Calculated properties

Q: What does LAK on r2SCAN geometries give for an O atom (bonded to 3 In and 1 Ga; 2.95 Å from the defect) at interstitial H (charge +1; as a hydroxyl; nearest metals Ga at 2.3 Å, In at 2.5 Å, Ga at 2.5 Å, Zn at 2.6 Å and Ga at 2.7 Å) in amorphous InGaZnO4 (cooled at 270 K/ps) (remark: such values missed their lab check; a learned potential made the glass)?
A: The ¹⁷O C_Q is -2.27 MHz.